DFT results

(100) tetragonal Ba1 S1 Se2 surface in P4̄2₁m, tetragonal, slab thickness = 10.6 Å | PBEsol+D3(BJ) | ionization potential 4.91 eV
(010) orthorhombic As2 Cr1 surface in Cmc2₁, orthorhombic, slab thickness = 11.3 Å | PBEsol | surface energy 1.11 J/m²